| crystal | space group | system | theory | result |
|---|---|---|---|---|
| BiInAg2Li4 | R3m | (11-20) facet, 9.3 Å film | PBEsol | electronic DOS in a window of about ±0.2 eV centered on the Fermi energy 0.361 states/eV per atom |
| ordered Al0.5Ga0.5Cl3 | - | Hg incorporated on the Ga sublattice in a sheet, 1 in 4 | PBEsol | substitution energy E_sub 3.4 eV |
| CuPt-ordered GaP0.5As0.5 | R3m | (11-20) facet, 3.9 Å film | PBEsol | surface energy 0.6 J/m^2 |
| BP | P63/mmc | isolated sheet, 2 layers | rev-vdW-DF2 | average nearest-neighbor distance 1.853 Å; out-of-plane distance between the outermost atoms 3.578 Å; mean interlayer d-spacing 3.576 Å |